With ωB97M-V//ωB97X-D3(BJ), we obtain for the gas-phase dissociative electron attachment e⁻ + TiF4(NCMe) → TiF3(NCMe) + F⁻ (NCMe: acetonitrile) (remark: not checked against measurements) an E_th (thermochemical, 0 K) of 1.90 eV.
Calculations on F migration by the interstitial mechanism in Ti2N (space group P42/mnm) (in the fastest direction, along [001], under 1 bar each of HF and H2, as if the solution stayed dilute and no compound formed) with r2SCAN + harmonic transition-state theory (remark: not checked against measurements) yield a log₁₀ of the permeability Φ (atoms m⁻¹ s⁻¹) at 100 °C of 16.5, a log₁₀ of the permeability Φ (atoms m⁻¹ s⁻¹) at 400 °C of 16.8 and a log₁₀ of the permeability Φ (atoms m⁻¹ s⁻¹) at 800 °C of 17.1.
Calculations on polar o-HfO2 co-doped on the cation sublattice with Lu (6.25%) and Ta (6.25%) (zero stress, one Hf28Lu2Ta2O64 special quasirandom structure (SQS)) with PBEsol (remark: not checked against measurements) yield a lattice parameter a of 5.231 Å, a lattice constant b of 5.022 Å and a c-axis lattice parameter of 5.047 Å.
With HSE06, we obtain for polar o-ZrO2 co-doped on the cation sublattice with Sr (3.12%) and W (3.12%) (0 GPa, Zr30SrWO64 quasirandom supercell, single configuration, single domain, 1-axis on the long axis, 3-axis on the polarization vector as defined from cubic fluorite) (remark: not checked against measurements) a piezoelectric coefficient d33 of -2.5 pm/V, a piezoelectric coefficient d31 of -11.1 pm/V, a piezoelectric coefficient d32 of -2.1 pm/V, a piezoelectric coefficient d15 of -7.1 pm/V, a piezoelectric coefficient d24 of 7.3 pm/V and a clamped-film piezoelectric coefficient d33,f along c of -5.21 pm/V.